The neutral point defect Va_Al (site 5 of 6) in GaAl6N3P4 (R3m) (pure-element reservoirs, 42-atom supercell) was studied in r2SCAN+D3(BJ), where its E_f equals 3.42 eV.
The neutral point defect Va_Ta (site 3 of 3) in Ta3WS7Se (Cm) (pure-element reservoirs, 36-atom supercell) was studied in DFT-r2SCAN (remark: doubtful: it includes the strain energy of another functional's geometry), where its E_f equals 5.93 eV.
Within DFT-PBEsol, the neutral point defect Va_Te (next to 3 Ba, 2 Ca and 1 Y) in Ba2CaYTe4 (P2/m) (pure-element reservoirs, 32-atom supercell) is found to have an E_f of 4.07 eV.
The neutral point defect Va_Al (next to 6 Al, 2 Cu and 4 Ta) in Ta2CuAl5 (P4/mmm) (pure-element reservoirs, 32-atom supercell) was studied in DFT-HSE06 (remark: doubtful: it includes the strain energy of another functional's geometry), where its E_f equals 3.07 eV.
Within r2SCAN+D3(BJ), the neutral point defect Al_Ti (site 2 of 5) in Ti5Cu3Al2 (P3m1) (pure-element reservoirs, 40-atom supercell) (remark: doubtful: it includes the strain energy of another functional's geometry) is found to have an E_f of -1.14 eV.
The neutral point defect Ga_Pt in Zr2PtGa3 (P63/mmc) (pure-element reservoirs, 36-atom supercell) was studied in DFT-HSE06 (remark: doubtful: it includes the strain energy of another functional's geometry), where its E_f equals 1.45 eV.
Within r2SCAN+SOC, the neutral point defect Va_Zr in Zr2AuAg (P4/mmm) (pure-element reservoirs, 32-atom supercell) is found to have an E_f of 1.71 eV.
Within DFT-HSE06, the neutral point defect Va_B in InGaB2N4 (I-42m) (pure-element reservoirs, 32-atom supercell) (remark: doubtful: it includes the strain energy of another functional's geometry) is found to have an E_f of 6.74 eV.
The neutral point defect Va_K (site 1 of 2) in K2NaInI4 (P2/m) (pure-element reservoirs, 32-atom supercell) was studied in r2SCAN+D3(BJ)-ATM, where its E_f equals 3.28 eV.
The neutral point defect Va_Si in LuFe2Si2 (I4/mmm) (pure-element reservoirs, 25-atom supercell) was studied in DFT-r2SCAN (remark: doubtful), where its E_f equals 1.84 eV.
The neutral point defect Ti_Ta in TiTa2NbMo4 (R-3m) (pure-element reservoirs, 32-atom supercell) was studied in DFT-PBEsol, where its E_f equals 0.35 eV.
Within DFT-r2SCAN, the neutral point defect Va_Te (site 1 of 4) in MgBeCd2Te4 (Cm) (pure-element reservoirs, 48-atom supercell) is found to have an E_f of 3.26 eV.
Within DFT-PBEsol, a neutral N vacancy (site 2 of 3) in In2Al4N3P3 (P3m1) (48-atom cell, from the pure elements) is found to have an E_f of 2.23 eV.
Within PET-OMat-S (machine-learned potential), a neutral Mn-on-Sb antisite in LiMnSb (P4/nmm) (24-atom cell, from the pure elements) is found to have an E_f of 3.11 eV.
The neutral point defect Pd_i in Ba4PdSeI2 (P2/m) (pure-element reservoirs, 32-atom supercell) was studied in DFT-PBEsol, where its E_f equals 0.00 eV.
Within DFT-HSE06, the neutral point defect Va_Zr (site 3 of 4) in Zr8Ga4CN3 (P-3m1) (pure-element reservoirs, 48-atom supercell) (remark: doubtful: it includes the strain energy of another functional's geometry) is found to have an E_f of 3.75 eV.
Within rSCAN, the neutral point defect Va_Ru in Li4RuH6 (R-3c) (pure-element reservoirs, 44-atom supercell) (remark: doubtful: it includes the strain energy of another functional's geometry) is found to have an E_f of 6.51 eV.
Within DFT-PBEsol, a neutral Sc-on-La antisite in LaScNi4 (F-43m) (24-atom cell, from the pure elements) is found to have an E_f of -0.85 eV.
Within r2SCAN+SOC, the neutral point defect Va_Ga in MgPd4Zn2Ga (P4/mmm) (pure-element reservoirs, 32-atom supercell) is found to have an E_f of 1.47 eV.
The neutral point defect Va_Na in CsNaPtAs2 (C2/c) (pure-element reservoirs, 30-atom supercell) was studied in DFT-PBEsol, where its E_f equals 1.23 eV.
A neutral Hg-on-P antisite in Cs4HgP2 (R-3m) (28-atom cell, from the pure elements) was studied in DFT-r2SCAN, where its E_f equals 1.71 eV.
Within DFT-HSE06, the neutral point defect Va_Cl (site 1 of 2) in KYIn2Cl6 (R3) (pure-element reservoirs, 30-atom supercell) (remark: doubtful: it includes the strain energy of another functional's geometry) is found to have an E_f of 4.00 eV.
Within TM, the neutral point defect Va_Se (next to 2 Te) in BaTeSe (Imm2) (pure-element reservoirs, 36-atom supercell) (remark: doubtful: it includes the strain energy of another functional's geometry) is found to have an E_f of 1.26 eV.
Within AM05, the neutral point defect Va_Ba in BaZn2Bi2 (I4/mmm) (pure-element reservoirs, 25-atom supercell) (remark: doubtful: it includes the strain energy of another functional's geometry) is found to have an E_f of 3.51 eV.